Computed values

Compound & Symmetry & Theory & Remark & Result \\
\hline
CsLaTe$_2$ & #166 & r²SCAN+rVV10 & - & stiffness coefficient c$_{11}$ 48.8 GPa; stiffness coefficient c$_{12}$ 14.8 GPa; stiffness coefficient c$_{13}$ 19.5 GPa; stiffness coefficient c$_{33}$ 47.0 GPa; stiffness coefficient c$_{44}$ 18.9 GPa; stiffness coefficient c$_{14}$ 8.6 GPa \\
IrPtZn2 & P4/mmm & r²SCAN & - & stiffness coefficient c$_{11}$ 265 GPa; stiffness coefficient c$_{12}$ 201 GPa; stiffness coefficient c$_{13}$ 177 GPa; stiffness coefficient c$_{33}$ 295 GPa; stiffness coefficient c$_{44}$ 110 GPa; stiffness coefficient c$_{66}$ 116 GPa \\
BaGeTe2 & C2/c, monoclinic & r²SCAN+rVV10 & - & stiffness coefficient c$_{46}$ 0.6 GPa \\
KOsOBr4 & C2/m & r²SCAN+rVV10 & - & stiffness coefficient c$_{11}$ 30.2 GPa; stiffness coefficient c$_{12}$ 8.1 GPa; stiffness coefficient c$_{13}$ 9.3 GPa; stiffness coefficient c$_{22}$ 213 GPa; stiffness coefficient c$_{23}$ 14.4 GPa; stiffness coefficient c$_{33}$ 42.1 GPa \\
CaAuBi & #186 & r²SCAN+rVV10 & - & stiffness coefficient c$_{11}$ 108 GPa; stiffness coefficient c$_{12}$ 68.6 GPa; stiffness coefficient c$_{13}$ 32.6 GPa; stiffness coefficient c$_{33}$ 79.2 GPa; stiffness coefficient c$_{44}$ 34.0 GPa \\
Sc$_6$Pb$_5$ & #72 & r²SCAN & - & stiffness coefficient c$_{11}$ 144 GPa; stiffness coefficient c$_{12}$ 47.9 GPa; stiffness coefficient c$_{13}$ 35.1 GPa; stiffness coefficient c$_{22}$ 131 GPa; stiffness coefficient c$_{23}$ 32.5 GPa; stiffness coefficient c$_{33}$ 114 GPa \\
C$_5$H$_7$BrO$_2$ & #19 & r²SCAN+rVV10 & - & stiffness coefficient c$_{11}$ 19.2 GPa; stiffness coefficient c$_{12}$ 9.0 GPa; stiffness coefficient c$_{13}$ 5.2 GPa; stiffness coefficient c$_{22}$ 22.4 GPa; stiffness coefficient c$_{23}$ 10.2 GPa; stiffness coefficient c$_{33}$ 21.8 GPa \\
La$_4$BiPS$_2$ & #10 & r²SCAN+rVV10 & - & stiffness coefficient c$_{11}$ 122 GPa; stiffness coefficient c$_{12}$ 39.0 GPa; stiffness coefficient c$_{13}$ 54.4 GPa; stiffness coefficient c$_{22}$ 127 GPa; stiffness coefficient c$_{23}$ 56.0 GPa; stiffness coefficient c$_{33}$ 111 GPa \\
Sr$_2$Ru$_2$Ga$_3$ & #12 & r²SCAN & - & stiffness coefficient c$_{44}$ 76.2 GPa; stiffness coefficient c$_{55}$ 32.8 GPa; stiffness coefficient c$_{66}$ 24.2 GPa; stiffness coefficient c$_{15}$ -8.8 GPa; stiffness coefficient c$_{25}$ 16.9 GPa; stiffness coefficient c$_{35}$ 21.7 GPa \\
SrAlH$_5$ & #57 & r²SCAN & - & stiffness coefficient c$_{44}$ 31.4 GPa; stiffness coefficient c$_{55}$ 12.2 GPa; stiffness coefficient c$_{66}$ 30.7 GPa \\
Ti$_8$C$_2$N$_3$ & #12 & r²SCAN & - & stiffness coefficient c$_{44}$ 78.3 GPa; stiffness coefficient c$_{55}$ 87.5 GPa; stiffness coefficient c$_{66}$ 141 GPa; stiffness coefficient c$_{15}$ 17.6 GPa; stiffness coefficient c$_{25}$ -3.6 GPa; stiffness coefficient c$_{35}$ -3.7 GPa \\
La$_3$Cu$_3$Au & #44 & r²SCAN & - & stiffness coefficient c$_{11}$ 70.9 GPa; stiffness coefficient c$_{12}$ 45.0 GPa; stiffness coefficient c$_{13}$ 41.3 GPa; stiffness coefficient c$_{22}$ 77.1 GPa; stiffness coefficient c$_{23}$ 59.6 GPa; stiffness coefficient c$_{33}$ 74.2 GPa \\
Pb(NH$_3$)$_2$Br$_2$ & #12 & r²SCAN+rVV10 & - & stiffness coefficient c$_{44}$ 2.6 GPa; stiffness coefficient c$_{55}$ 4.4 GPa; stiffness coefficient c$_{66}$ 0.5 GPa; stiffness coefficient c$_{15}$ -4.6 GPa; stiffness coefficient c$_{25}$ -3.6 GPa; stiffness coefficient c$_{35}$ -4.5 GPa \\
CsB$_7$O$_{10}$(OH)$_2$ & #15 & r²SCAN & - & stiffness coefficient c$_{44}$ 10.5 GPa; stiffness coefficient c$_{55}$ 12.1 GPa; stiffness coefficient c$_{66}$ 44.3 GPa; stiffness coefficient c$_{15}$ 2.3 GPa; stiffness coefficient c$_{25}$ -1.1 GPa; stiffness coefficient c$_{35}$ 4.8 GPa \\
Y2PtAuGa4 & Amm2 & r²SCAN & - & stiffness coefficient c$_{11}$ 165 GPa; stiffness coefficient c$_{12}$ 97.0 GPa; stiffness coefficient c$_{13}$ 51.2 GPa; stiffness coefficient c$_{22}$ 201 GPa; stiffness coefficient c$_{23}$ 66.4 GPa; stiffness coefficient c$_{33}$ 218 GPa \\
C$_4$H$_{14}$F$_2$N$_2$O$_{10}$P$_2$U$_2$ & #2 & r²SCAN+rVV10 & - & stiffness coefficient c$_{24}$ 18.6 GPa; stiffness coefficient c$_{25}$ 3.8 GPa; stiffness coefficient c$_{26}$ -3.2 GPa; stiffness coefficient c$_{34}$ 11.2 GPa; stiffness coefficient c$_{35}$ 8.7 GPa; stiffness coefficient c$_{36}$ -0.6 GPa \\
NbPtZn & Immm & r²SCAN & - & stiffness coefficient c$_{44}$ 49.3 GPa; stiffness coefficient c$_{55}$ 97.3 GPa; stiffness coefficient c$_{66}$ 57.7 GPa \\
Y$_6$Al$_2$SiS$_{14}$ & #143 & r²SCAN & - & stiffness coefficient c$_{15}$ 3.3 GPa \\
La4SnAs2S & P2/m & r²SCAN+rVV10 & - & stiffness coefficient c$_{11}$ 116 GPa; stiffness coefficient c$_{12}$ 36.7 GPa; stiffness coefficient c$_{13}$ 46.3 GPa; stiffness coefficient c$_{22}$ 108 GPa; stiffness coefficient c$_{23}$ 51.6 GPa; stiffness coefficient c$_{33}$ 101 GPa \\
Y$_2$InAs & #63 & r²SCAN+rVV10 & - & stiffness coefficient c$_{44}$ 34.9 GPa; stiffness coefficient c$_{55}$ 73.6 GPa; stiffness coefficient c$_{66}$ 36.7 GPa \\
EuNi12B6 & R-3m & r²SCAN & - & stiffness coefficient c$_{11}$ 336 GPa; stiffness coefficient c$_{12}$ 128 GPa; stiffness coefficient c$_{13}$ 122 GPa; stiffness coefficient c$_{33}$ 332 GPa; stiffness coefficient c$_{44}$ 109 GPa; stiffness coefficient c$_{14}$ -15.3 GPa \\
Ag2SbTe2Se & Cmc21 & r²SCAN+rVV10 & - & stiffness coefficient c$_{11}$ 25.2 GPa; stiffness coefficient c$_{12}$ 19.6 GPa; stiffness coefficient c$_{13}$ 11.8 GPa; stiffness coefficient c$_{22}$ 30.4 GPa; stiffness coefficient c$_{23}$ 14.3 GPa; stiffness coefficient c$_{33}$ 33.7 GPa \\
SrRuIn$_4$ & #51 & r²SCAN & - & stiffness coefficient c$_{44}$ 42.9 GPa; stiffness coefficient c$_{55}$ 22.1 GPa; stiffness coefficient c$_{66}$ 46.7 GPa \\
Cu$_4$Zn & #87 & r²SCAN & - & stiffness coefficient c$_{11}$ 207 GPa; stiffness coefficient c$_{12}$ 114 GPa; stiffness coefficient c$_{13}$ 135 GPa; stiffness coefficient c$_{33}$ 185 GPa; stiffness coefficient c$_{44}$ 83.6 GPa; stiffness coefficient c$_{66}$ 63.8 GPa \\
Tl3VO4 & Imm2 & r²SCAN & - & stiffness coefficient c$_{11}$ 66.7 GPa; stiffness coefficient c$_{12}$ 22.5 GPa; stiffness coefficient c$_{13}$ 17.4 GPa; stiffness coefficient c$_{22}$ 46.9 GPa; stiffness coefficient c$_{23}$ 18.1 GPa; stiffness coefficient c$_{33}$ 30.8 GPa \\
Se$_2$S & #1 & r²SCAN+rVV10 & - & stiffness coefficient c$_{11}$ 18.3 GPa; stiffness coefficient c$_{12}$ 7.1 GPa; stiffness coefficient c$_{13}$ 7.2 GPa; stiffness coefficient c$_{22}$ 24.3 GPa; stiffness coefficient c$_{23}$ 8.2 GPa; stiffness coefficient c$_{33}$ 18.8 GPa \\
Ga3AlSe4 & P63mc & r²SCAN+rVV10 & - & stiffness coefficient c$_{11}$ 103 GPa; stiffness coefficient c$_{12}$ 27.9 GPa; stiffness coefficient c$_{13}$ 9.9 GPa; stiffness coefficient c$_{33}$ 33.3 GPa; stiffness coefficient c$_{44}$ 8.8 GPa \\
Ni2Fe3Ti(PO4)6 & R3 & r²SCAN+U & - & stiffness coefficient c$_{11}$ 235 GPa; stiffness coefficient c$_{12}$ 110 GPa; stiffness coefficient c$_{13}$ 79.8 GPa; stiffness coefficient c$_{33}$ 193 GPa; stiffness coefficient c$_{44}$ 45.8 GPa; stiffness coefficient c$_{14}$ 0.9 GPa \\
Mg8RhGe2 & C2/m & r²SCAN & - & stiffness coefficient c$_{44}$ 44.1 GPa; stiffness coefficient c$_{55}$ 18.3 GPa; stiffness coefficient c$_{66}$ 25.0 GPa; stiffness coefficient c$_{15}$ -8.7 GPa; stiffness coefficient c$_{25}$ 1.3 GPa; stiffness coefficient c$_{35}$ 9.7 GPa \\
Fe4OF7 & Cmc21 & r²SCAN+U & - & stiffness coefficient c$_{44}$ 11.5 GPa; stiffness coefficient c$_{55}$ 42.4 GPa; stiffness coefficient c$_{66}$ 27.8 GPa \\
RuSeS & #198 & r²SCAN & - & stiffness coefficient c$_{11}$ 376 GPa; stiffness coefficient c$_{12}$ 58.2 GPa; stiffness coefficient c$_{44}$ 93.0 GPa \\
YRuO$_4$ & #14 & r²SCAN & elastically unstable & stiffness coefficient c$_{46}$ 1.9 GPa \\